| formula | space group | case | method | remark | result |
|---|---|---|---|---|---|
| TiAl3-type Pd3In | I4/mmm | Zr substituting for In, 1 in 8 | DFT (PBEsol) | - | density of states within about 0.4 eV of the Fermi energy 0.503 states/eV per atom |
| tetragonal ordered In0.5Al0.5P0.5As0.5 | P-4m2 | neutral aluminum-on-arsenic antisite (AlAs), vs. pure elements, 32 atoms/cell | DFT-LDA | doubtful: it includes the strain energy of another functional's geometry | defect formation enthalpy ΔH_f 2.7 eV |